Simulation summary

Crystal, Symmetry, Case, expt., Functional, Remark, Result
normal spinel magnesium indium oxide, -, -, -, revPBE+D3(BJ), doubtful: it includes the strain energy of another functional's geometry, enthalpy of formation -1.85 eV per atom
Al2In2AsSb3, Pm, "P substituting for As (PAs) (site 1 of 2), 1 in 4", -, PET-OMat-S+D3(BJ) (machine-learned potential), -, energy of substitution -0.05 eV
B2 MnPd, Pm-3m, "(110) surface, 13.0 Å film", "bulk MnPd (P4/mmm): band gap = 0 eV (metallic, no gap)", DFT-PBEsol, not the ground state, theoretical band gap 0.00 eV
CoPtNi, P3m1, -, -, SevenNet-l3i5 (machine-learned potential), -, lowest ω_opt(Γ) (< 0 if imaginary) 78.94 cm⁻¹
MgZnCl4, C2/m, -, -, PET-MAD-S 1.6+D3(BJ) (machine-learned potential), -, Hill shear modulus 14.24 GPa; Hill-averaged Young's modulus 35.93 GPa
(100)-oriented Ta2Se surface, P4/nmm, 5.0 Å film, -, RPBE, -, work function φ 3.42 eV
Ir2MoZrSi2, Pmn21, -, -, DFT-PBEsol, -, V/N 14.8 Å³ per atom
layered MnLi2O3, -, "P substituting for O (PO) (site 2 of 2), 1 in 18", -, DFT-PBEsol, -, energy of substitution 6.44 eV
α-molybdenum disilicide, I4/mmm, "neutral Mo monovacancy (VMo), 27-atom cell, Si-rich", -, DFT-PBEsol, -, energy of formation 2.20 eV
AlCuNi, Imm2, -, -, DFT-PBE, -, unit-cell parameter a 2.760 Å; b lattice parameter 3.271 Å; c-axis lattice parameter 8.102 Å; density 6.774 g/cc; mean nearest-neighbour distance 2.507 Å; shortest interatomic distance 2.487 Å
MoWS2Se2, Cm, "two-dimensional structure, 2 layers", -, DFT (LDA), -, ionization potential (IP) 5.41 eV
barium disilicide, P6/mmm, "neutral Si monovacancy (VSi), 36-atom cell", -, DFT-PBE, -, electronic density of states near the Fermi level (within about 0.4 eV) 0.485 states/eV per atom